At the rev-vdW-DF2//r2SCAN+rVV10 level, the etch step (*Si)GeH2F + HF(g) + H2O(g) → *SiH + GeH2F2(g) + H2O(g) (HF breaking the last Ge-Si back bond, with H2O as the proton's relay) on hydrogen-terminated silicon (111) with one Si-H bond per top-layer atom (A_cell = 1.15 nm²) (remark: not checked against measurements) shows a combined adsorption energy E_ads of both molecules in the pre-reaction complex (negative if favourable) of -0.91 eV, an E(separated products) − E(separated reactants) of -0.12 eV, a reaction energy from separated reactants to adsorbed products of -0.54 eV and an energy required to desorb both gaseous products of 0.42 eV.
According to r2SCAN+rVV10, the reaction O-Zr(C5H5)(NMe2)2* + H2O + H2O → O-Zr(C5H5)(NMe2)(OH)* + HNMe2 + H2O (co-reactant's ligand exchange; following O-H* + ZrCp(NMe2)3 → O-Zr(C5H5)(NMe2)2* + HNMe2; the grafted Zr is bonded to one O of the surface) on SiO2(101) surface (α-cristobalite) bearing 4.9 OH/nm² as single silanols (in-plane supercell area 1.63 nm²) (remark: not checked against measurements) has a ΔE_coads, both molecules before reaction, negative means bound of -1.43 eV, an energy of reaction between isolated reactants and isolated products of -0.46 eV, an overall reaction energy at the best site found, separated reactants to separated products of -0.55 eV, a reaction energy from separated reactants to adsorbed products, before desorption of -1.54 eV and an energy required to desorb both gaseous products of 1.08 eV.
According to ωB97M-V//r2SCAN+rVV10 with a CCSD(T) cluster correction, the etch step (*N)SiF3 + HF(g) + NH3(g) → *NH + NH3(g) + SiF4(g) (HF breaking the last Si-N back bond, with NH3 as the proton's relay; once the site has reacted with 2 HF; the site also has a dative bond) on β-Si3N4(0001) passivated by 6.0 NH2 and 6.0 NH per nm² (1.50 nm² slab cell) (remark: not checked against measurements; the reference surface relaxed to a lower form) has a combined adsorption energy of the two reactant molecules before reaction (negative = exothermic) of -1.09 eV, an E_rxn, isolated reactants to isolated products of -0.63 eV, a reaction energy from the separated reactants to the adsorbed products, before desorption of -1.83 eV and an E_des of both gaseous products of 1.20 eV.
At the rev-vdW-DF2//r2SCAN+rVV10 level, the etch step (*Ge)(*GeH)2GeH + H2O(g) + NH3(g) → (*Ge)(*GeH)2Ge(OH) + H2(g) + NH3(g) (H2O replacing H, with NH3 as the proton's relay) on hydrogen-terminated germanium (110) with one Ge-H bond per top-layer atom (A_cell = 1.36 nm²) (remark: not checked against measurements) shows a combined adsorption energy E_ads of both molecules in the pre-reaction complex (negative if favourable) of -0.58 eV, an E(separated products) − E(separated reactants) of -0.10 eV, a reaction energy from separated reactants to adsorbed products of -0.42 eV and an energy required to desorb both gaseous products of 0.32 eV.